Calculated properties

Compound & Method & Scandium-nitrogen distance in the activated complex (bond being broken) [Å] & Modulus of the imaginary harmonic frequency of the transition structure on a rigid slab [1/cm] & Total net Bader charge of the adsorbed species in the TS geometry [e] & ZPE correction to the forward barrier [eV] \\
\hline
surface-mediated loss of the N(CH3)2 ligand, Sc(N(CH3)2)* → Sc* + N(CH3)2*, on Al/Sc-terminated Al3Sc(111) & rev-vdW-DF2 & 4.18 & 51 & 0.23 & 0.00 \\